{"formula": "Zr2InN", "sg": "R-3m", "xc": "r2SCAN meta-GGA", "remark": "doubtful", "lattice constant c [Å]": 22.48}
{"formula": "HgAsP", "sg": "No. 57", "case": "m/n superlattice, m = 2, n = 2", "xc": "DFT (PBEsol)", "remark": "doubtful", "lattice constant c [Å]": 13.07}